r2SCAN+rVV10 run on H-precovered AlN(0001), reaction GaH(g) + H* → GaH2* (insertion in a surface bond) at a surface Al atom, 3/4 ML H, 1.00 nm² supercell finished: Ga–Al distance for the bond formed in the reaction, in the product = 2.50 Å, Ga–H distance for the bond formed in the reaction, in the product = 1.54 Å